First-principles data

AuHf<sub>2</sub>B<sub>3</sub> [Cmcm]
functional: r2SCAN
density: 13.60 g/cm³
energy above competing phases: 60 meV/atom
cohesive energy: 6.68 eV/atom
states at Fermi level: 0.17 per eV per atom

full-Heusler TiCo<sub>2</sub>Ge
functional: r2SCAN
density: 8.11 g/cm³
energy above competing phases: -51 meV/atom
cohesive energy: 4.99 eV/atom
states at Fermi level: 0.20 per eV per atom

Mn5FeN2 [Cmmm]
functional: r2SCAN
density: 6.34 g/cm³
cohesive energy: 4.12 eV/atom
states at Fermi level: 0.46 per eV per atom

Mg<sub>8</sub>EuSr<sub>7</sub>O<sub>16</sub> [Pm]
functional: r²SCAN0
density: 4.85 g/cm³
energy above competing phases: 93 meV/atom

Ta5Ni21Pt5Te10 [I4]
functional: r2SCAN
density: 10.28 g/cm³
energy above competing phases: 30 meV/atom
cohesive energy: 4.93 eV/atom
states at Fermi level: 0.51 per eV per atom

HgPb<sub>26</sub>S<sub>27</sub> [Fm-3m]
functional: r²SCAN+rVV10
density: 7.61 g/cm³
energy above competing phases: 11 meV/atom
cohesive energy: 3.67 eV/atom

NiTa<sub>2</sub>As [P2<sub>1</sub>/m]
functional: r2SCAN
density: 13.59 g/cm³
energy above competing phases: 29 meV/atom
cohesive energy: 6.28 eV/atom
states at Fermi level: 0.47 per eV per atom

SnTi<sub>4</sub>C<sub>3</sub> [P6<sub>3</sub>/mmc]
functional: r2SCAN
density: 5.76 g/cm³
energy above competing phases: 1 meV/atom
cohesive energy: 6.52 eV/atom
states at Fermi level: 0.33 per eV per atom

CoBaN [P4/mmm]
functional: r2SCAN
density: 5.87 g/cm³
energy above competing phases: 23 meV/atom
cohesive energy: 4.38 eV/atom
states at Fermi level: 0.24 per eV per atom

LaBaSiO<sub>3</sub>N [Pnma]
functional: r2SCAN
density: 5.88 g/cm³
energy above competing phases: 32 meV/atom
cohesive energy: 6.30 eV/atom

In<sub>7</sub>ZnPd<sub>6</sub>Rh<sub>2</sub> [Fd-3m]
functional: r²SCAN+rVV10
density: 10.73 g/cm³
energy above competing phases: 22 meV/atom
cohesive energy: 4.21 eV/atom
states at Fermi level: 0.22 per eV per atom

Cs2GeSb2 [Ibam]
functional: r2SCAN
density: 4.32 g/cm³
energy above competing phases: 28 meV/atom
cohesive energy: 2.53 eV/atom